Simulation summary

Compound & Case & Method & Remark & Result \\
\hline
Si₀.₅Ge₀.₅(100)-(2×1), with one Cl on each dimer atom & etch step (*Ge)SiCl3 + Cl(g) → *Ge• + SiCl4(g) (Cl• breaking the last Si-Ge back bond, from the Si side; once the site has reacted with 2 Cl2), at a site where one Si atom starts bonded to Cl at 2.07, Cl at 2.07, Cl at 2.09, Cl at 2.68, Ge at 2.55 Å, 1.22 nm² cell & transition-state theory on HSE06-D3(BJ)//r2SCAN+rVV10 with a ωB97M-V cluster correction & r2SCAN+rVV10 missed its lab check on barriers; includes the strain of a crowded layer; one random arrangement of the alloy; semilocal DFT tends to lower or remove radicals' barriers & common logarithm of the elementary-step rate constant in s⁻¹ at 25 °C, referenced to the adsorbed state 0.2; common logarithm of the elementary-step rate constant in s⁻¹ at 250 °C, referenced to the adsorbed state 5.5; common logarithm of the elementary-step rate constant in s⁻¹ at 600 °C, referenced to the adsorbed state 8.3 \\
Ta(110) with 0.8×10¹⁴ cm⁻² Br adsorbed on the terrace & etch step *TaBr + *Br → TaBr2(g) (the Ta is an adatom, and takes Br from the terrace), 1.23 nm² cell & transition-state theory on RPBE//r2SCAN+rVV10 & not checked against measurements; its electronic state is in doubt; the products lie above the transition state & lg(k/s⁻¹) for passage over the barrier at 25 °C 3.3; lg(k/s⁻¹) for passage over the barrier at 250 °C 7.3; lg(k/s⁻¹) for passage over the barrier at 600 °C 9.4 \\
Si(100)-(2×1), with one H on each dimer atom & reaction Si-H* + SiH2(NMe2)2 → Si-SiH2(NMe2)* + HNMe2 (ligand exchange on a hydrogen-ended surface), 1.18 nm² cell & transition-state theory on r2SCAN+rVV10 & not checked against measurements; a higher saddle may lie on the way & decadic logarithm of the unimolecular rate constant (s⁻¹) for reaction of the adsorbed complex at 100 °C -3.1; decadic logarithm of the unimolecular rate constant (s⁻¹) for reaction of the adsorbed complex at 200 °C 0.2; decadic logarithm of the unimolecular rate constant (s⁻¹) for reaction of the adsorbed complex at 300 °C 2.2; decadic logarithm of the unimolecular rate constant (s⁻¹) for reaction of the adsorbed complex at 400 °C 3.7 \\
bare Al(111) & reaction B2H6 → H* + B2H5* (dissociative adsorption), 1.10 nm² cell & transition-state theory on r2SCAN+rVV10 & this method missed its lab check on barriers & log k (base 10, s⁻¹) referenced to the adsorbed state, T = 300 °C 3.6; log k (base 10, s⁻¹) referenced to the adsorbed state, T = 400 °C 4.8 \\
(0001) surface of β-Si₃N₄ covered with NH₂ (6.0 nm⁻²) and NH (6.0 nm⁻²) & reaction N-H* + N-Sn(NMe2)3* → (N)2Sn(NMe2)2* + HNMe2 (later ligand exchange; following N-H* + Sn(NMe2)4 → N-Sn(NMe2)3* + HNMe2; the grafted Sn is bonded to one NH of the surface), 1.50 nm² cell & transition-state theory on r2SCAN+rVV10 & this method missed its lab check on barriers; may be largely strain & lg(k/s⁻¹) for passage through the transition state at 100 °C -1.6; lg(k/s⁻¹) for passage through the transition state at 200 °C 1.3; lg(k/s⁻¹) for passage through the transition state at 300 °C 3.3; lg(k/s⁻¹) for passage through the transition state at 400 °C 4.7 \\
(0001)-oriented α-quartz (SiO₂) with surface fluorine at an areal density of 9.7 atoms/nm² & etch step (*O)SiF3 + HF(g) + NH3(g) → *OH + NH3(g) + SiF4(g) (HF breaking the last Si-O back bond, with NH3 as the proton's relay; once the site has reacted with 1 HF), 1.44 nm² cell & transition-state theory on HSE06-D3(BJ)//r2SCAN+rVV10 & r2SCAN+rVV10 missed its lab check on barriers; a barrierless path may exist; the products lie above the transition state & log10 of the first-order rate constant in s⁻¹ for crossing the barrier, starting from an intermediate, at 25 °C 0.9; log10 of the first-order rate constant in s⁻¹ for crossing the barrier, starting from an intermediate, at 250 °C 5.8; log10 of the first-order rate constant in s⁻¹ for crossing the barrier, starting from an intermediate, at 600 °C 8.5 \\
β2(2×4) reconstruction of otherwise bare GaAs(001) & reaction SH* → S* + H* (decomposition of an adsorbed fragment; the group's H moves to a surface As atom that is three or more bonds from its site, and its S atom bonds to a surface Ga atom that is two bonds from its site) at a threefold atom at the trench's edge and the dimer atom that it bears (Ga-SH and As-H), 2.55 nm² cell & transition-state theory on rev-vdW-DF2//r2SCAN+rVV10 & r2SCAN+rVV10 missed its lab check on barriers & log10[k(400 °C)/s⁻¹] 5.8; log10[k(550 °C)/s⁻¹] 6.8; log10[k(700 °C)/s⁻¹] 7.6 \\
fluorinated bixbyite In2O3(111), with 3.4 F per nm² & ligand transfer F* + GaCl3 → Cl* + GaFCl2, which hands Cl to a top In atom (originally bonded to 3 O and 3 F), 1.78 nm² cell & transition-state theory on rev-vdW-DF2//r2SCAN+rVV10 & r2SCAN+rVV10 missed its lab check on barriers; a higher saddle may lie on the way; the products lie above the transition state; the reagent may bind far more strongly at the surface's O & common logarithm of the elementary-step rate constant in s⁻¹ at 150 °C, referenced to the adsorbed state -3.8; common logarithm of the elementary-step rate constant in s⁻¹ at 250 °C, referenced to the adsorbed state -0.8; common logarithm of the elementary-step rate constant in s⁻¹ at 350 °C, referenced to the adsorbed state 1.2 \\
clean GaSb(110) surface & reaction Te (adatom) + Sb (top layer) → Te (top layer) + Sb (adatom) (an adatom's exchange into the top layer), 1.58 nm² cell & transition-state theory on r2SCAN+rVV10 & not checked against measurements & log10[k(400 °C)/s⁻¹] 7.6; log10[k(550 °C)/s⁻¹] 8.5; log10[k(700 °C)/s⁻¹] 9.2 \\
otherwise clean GaP(110) & reaction In(CH3)2* → InCH3* + CH3* (decomposition of an adsorbed fragment; the group's CH3 moves to a surface Ga atom that is three or more bonds from its site, and its In atom bonds to a surface Ga atom that is three or more bonds from its site) at two bonded surface atoms (Ga-CH3 and P-In(CH3)2), 1.25 nm² cell & transition-state theory on RPBE//r2SCAN+rVV10 & r2SCAN+rVV10 missed its lab check on barriers & log10[k(400 °C)/s⁻¹] 7.8; log10[k(550 °C)/s⁻¹] 8.5; log10[k(700 °C)/s⁻¹] 9.1 \\
bare Ge(001)-2×1 surface & reaction AsCl3(g) → AsCl2* + Cl* (dissociative adsorption; the two halves go to the two atoms of one dimer) at whichever two nearby dimer atoms give the lowest path (bare Ge and bare Ge), 2.56 nm² cell & transition-state theory on HSE06-D3(BJ)//r2SCAN+rVV10 & r2SCAN+rVV10 missed its lab check on barriers & log k (base 10, s⁻¹) referenced to the adsorbed state, T = 300 °C 11.8; log k (base 10, s⁻¹) referenced to the adsorbed state, T = 400 °C 11.9; log k (base 10, s⁻¹) referenced to the adsorbed state, T = 500 °C 11.9 \\
bare monoclinic HfO₂(1̄11) & reaction AlMe2* → AlMe* + Me* (further dissociation; following AlMe3 → AlMe2* + Me*; the grafted Al is bonded to two O of the surface), 1.31 nm² cell & transition-state theory on r2SCAN+rVV10 & not checked against measurements & lg(k/s⁻¹) for passage through the transition state at 100 °C 1.3; lg(k/s⁻¹) for passage through the transition state at 200 °C 3.6; lg(k/s⁻¹) for passage through the transition state at 300 °C 5.1; lg(k/s⁻¹) for passage through the transition state at 400 °C 6.2 \\